Simulation summary

Q: What does r2SCAN + spin-orbit coupling give for negative charge carriers (e⁻) in orthorhombic NaCdSb (Pnma, #62) (remark: The undoped crystal's own electrons and holes change the coefficient by 10 μV/K or more up to 10¹⁹ per cm³ at 600 K and up to 10¹⁹ at 900 K, and the second set's often at heavier doping and lower temperature too. Those values hang on the gap, and on giving electrons and holes the same relaxation time. r2SCAN usually makes a gap too narrow. HSE06 gives these bands a gap of 0.43 eV)?
A: The thermopower at 300 K for a doping level of 1e+18 cm⁻³ is -349 uV/K, the thermopower at 300 K for a doping level of 1e+19 cm⁻³ is -172 uV/K and the thermopower at 300 K for a doping level of 1e+20 cm⁻³ is -51 uV/K.

Q: What does r2SCAN + spin-orbit coupling give for holes in Pb2Sb2O7 (Ima2)?
A: The thermopower at 300 K for a doping level of 1e+18 cm⁻³ is 705 uV/K, the thermopower at 300 K for a doping level of 1e+19 cm⁻³ is 507 uV/K, the thermopower at 300 K for a doping level of 1e+20 cm⁻³ is 311 uV/K and the thermopower at 300 K for a doping level of 1e+21 cm⁻³ is 128 uV/K.

Task: estimate the HSE06 + spin-orbit coupling result for hole carriers in monoclinic Y3SbO3 (C2/m, #12).
Answer: thermopower at 300 K for a doping level of 1e+18 cm⁻³ 522 uV/K, thermopower at 300 K for a doping level of 1e+19 cm⁻³ 326 uV/K, thermopower at 300 K for a doping level of 1e+20 cm⁻³ 144 uV/K and thermopower at 300 K for a doping level of 1e+21 cm⁻³ 31 uV/K

Q: What does r2SCAN + spin-orbit coupling give for negative charge carriers (e⁻) in rhombohedral Ag4SnP10 (R3m, #160) (remark: The undoped crystal's own electrons and holes change the coefficient by 10 μV/K or more up to 10¹⁹ per cm³ at 300 K, up to 10²⁰ at 600 K and up to 10²⁰ at 900 K, and the second set's often at heavier doping and lower temperature too. Those values, of which some even have their sign reversed, hang on the overlap, and on giving electrons and holes the same relaxation time. r2SCAN can close a real gap. HSE06 gives these bands no gap)?
A: The thermopower at 300 K for a doping level of 1e+18 cm⁻³ is 3 uV/K, the thermopower at 300 K for a doping level of 1e+19 cm⁻³ is 1 uV/K, the thermopower at 300 K for a doping level of 1e+20 cm⁻³ is -25 uV/K and the thermopower at 300 K for a doping level of 1e+21 cm⁻³ is -24 uV/K.

Q: What does HSE06 + spin-orbit coupling give for electrons in BaSi2P2 (P42mc)?
A: The thermopower at 300 K for a doping level of 1e+18 cm⁻³ is -554 uV/K, the thermopower at 300 K for a doping level of 1e+19 cm⁻³ is -358 uV/K, the thermopower at 300 K for a doping level of 1e+20 cm⁻³ is -180 uV/K and the thermopower at 300 K for a doping level of 1e+21 cm⁻³ is -45 uV/K.

Task: estimate the r2SCAN + spin-orbit coupling result for negative charge carriers (e⁻) in orthorhombic Zn2InTaN4 (Pmn2_1, #31).
Answer: thermopower at 300 K for a doping level of 1e+18 cm⁻³ -418 uV/K, thermopower at 300 K for a doping level of 1e+19 cm⁻³ -226 uV/K and thermopower at 300 K for a doping level of 1e+20 cm⁻³ -75 uV/K

Q: What does HSE06 + spin-orbit coupling give for hole carriers in orthorhombic Cs2Hg3S4 (Ibam, #72) (remark: The holes are so heavy that they may hop rather than move in bands, which the calculation assumes)?
A: The thermopower at 300 K for a doping level of 1e+18 cm⁻³ is 718 uV/K, the thermopower at 300 K for a doping level of 1e+19 cm⁻³ is 520 uV/K, the thermopower at 300 K for a doping level of 1e+20 cm⁻³ is 325 uV/K and the thermopower at 300 K for a doping level of 1e+21 cm⁻³ is 154 uV/K.

Q: What does HSE06 + spin-orbit coupling give for negative charge carriers (e⁻) in rhombohedral CaBi2PdO6 (R3, #146)?
A: The thermopower at 300 K for a doping level of 1e+18 cm⁻³ is -580 uV/K, the thermopower at 300 K for a doping level of 1e+19 cm⁻³ is -383 uV/K, the thermopower at 300 K for a doping level of 1e+20 cm⁻³ is -195 uV/K and the thermopower at 300 K for a doping level of 1e+21 cm⁻³ is -62 uV/K.

Task: estimate the r2SCAN + spin-orbit coupling result for hole carriers in rhombohedral KZn2(BO3)Cl2 (R32, #155).
Answer: thermopower at 300 K for a doping level of 1e+18 cm⁻³ 675 uV/K, thermopower at 300 K for a doping level of 1e+19 cm⁻³ 477 uV/K, thermopower at 300 K for a doping level of 1e+20 cm⁻³ 279 uV/K and thermopower at 300 K for a doping level of 1e+21 cm⁻³ 94 uV/K

Task: estimate the r2SCAN + spin-orbit coupling result for hole carriers in cubic ZnPo (F-43m, #216) (remark: The undoped crystal's own electrons and holes change the coefficient by 10 μV/K or more up to 10¹⁹ per cm³ at 300 K, up to 10¹⁹ at 600 K and up to 10²⁰ at 900 K, and the second set's often at heavier doping and lower temperature too. Those values, of which some even have their sign reversed, hang on the gap, and on giving electrons and holes the same relaxation time. r2SCAN can close a real gap. HSE06 gives these bands no gap).
Answer: thermopower at 300 K for a doping level of 1e+18 cm⁻³ -26 uV/K, thermopower at 300 K for a doping level of 1e+19 cm⁻³ 162 uV/K and thermopower at 300 K for a doping level of 1e+20 cm⁻³ 75 uV/K

Task: estimate the r2SCAN + spin-orbit coupling result for hole carriers in orthorhombic Sn4Te3Se (Cmmm, #65) (remark: The undoped crystal's own electrons and holes change the coefficient by 10 μV/K or more up to 10¹⁹ per cm³ at 300 K, up to 10¹⁹ at 600 K and up to 10²⁰ at 900 K, and the second set's often at heavier doping and lower temperature too. Those values, of which some even have their sign reversed, hang on the overlap, and on giving electrons and holes the same relaxation time. r2SCAN can close a real gap. HSE06 gives these bands no gap).
Answer: thermopower at 300 K for a doping level of 1e+18 cm⁻³ -23 uV/K, thermopower at 300 K for a doping level of 1e+19 cm⁻³ 54 uV/K and thermopower at 300 K for a doping level of 1e+20 cm⁻³ 78 uV/K

Q: What does HSE06 + spin-orbit coupling give for hole carriers in monoclinic YAg3P2S8 (C2/c, #15)?
A: The thermopower at 300 K for a doping level of 1e+18 cm⁻³ is 678 uV/K, the thermopower at 300 K for a doping level of 1e+19 cm⁻³ is 480 uV/K, the thermopower at 300 K for a doping level of 1e+20 cm⁻³ is 282 uV/K and the thermopower at 300 K for a doping level of 1e+21 cm⁻³ is 85 uV/K.

Task: estimate the r2SCAN + spin-orbit coupling result for negative charge carriers (e⁻) in tetragonal Bi2O2S (I4/mmm, #139) (remark: The undoped crystal's own electrons and holes change the coefficient by 10 μV/K or more up to 10¹⁸ per cm³ at 900 K, and the second set's often at heavier doping and lower temperature too. Those values hang on the gap, and on giving electrons and holes the same relaxation time. r2SCAN usually makes a gap too narrow. HSE06 gives these bands a gap of 1.27 eV).
Answer: thermopower at 300 K for a doping level of 1e+18 cm⁻³ -311 uV/K, thermopower at 300 K for a doping level of 1e+19 cm⁻³ -134 uV/K and thermopower at 300 K for a doping level of 1e+20 cm⁻³ -41 uV/K

Task: estimate the HSE06 + spin-orbit coupling result for hole carriers in cubic Li2PtH6 (Fm-3m, #225).
Answer: thermopower at 300 K for a doping level of 1e+18 cm⁻³ 707 uV/K, thermopower at 300 K for a doping level of 1e+19 cm⁻³ 509 uV/K, thermopower at 300 K for a doping level of 1e+20 cm⁻³ 317 uV/K and thermopower at 300 K for a doping level of 1e+21 cm⁻³ 146 uV/K

Q: What does r2SCAN + spin-orbit coupling give for negative charge carriers (e⁻) in tetragonal HfGeO4 (I4_1/amd, #141)?
A: The thermopower at 300 K for a doping level of 1e+18 cm⁻³ is -400 uV/K, the thermopower at 300 K for a doping level of 1e+19 cm⁻³ is -210 uV/K and the thermopower at 300 K for a doping level of 1e+20 cm⁻³ is -68 uV/K.

Task: estimate the r2SCAN + spin-orbit coupling result for hole carriers in defect chalcopyrite HgGa2Se4.
Answer: thermopower at 300 K for a doping level of 1e+18 cm⁻³ 429 uV/K, thermopower at 300 K for a doping level of 1e+19 cm⁻³ 252 uV/K, thermopower at 300 K for a doping level of 1e+20 cm⁻³ 142 uV/K and thermopower at 300 K for a doping level of 1e+21 cm⁻³ 67 uV/K